At the r2SCAN+rVV10 level, Rb2CdCl3F (space group Immm, orthorhombic) shows an E(VB) − E(VB−1) of 0.09 eV.

At the r2SCAN+rVV10 level, C4H10Bi (space group P21/c, monoclinic) shows an E(VB) − E(VB−1) of 0.43 eV.

According to r2SCAN+rVV10, C14H12N2O2 (space group Pc, monoclinic) has an E(VB) − E(VB−1) of 0.00 eV.

According to DFT-r2SCAN, lithium holmium erbium selenide (Li3Ho2ErSe6) (space group C2/m, monoclinic) has an E(VB) − E(VB−1) of 0.00 eV.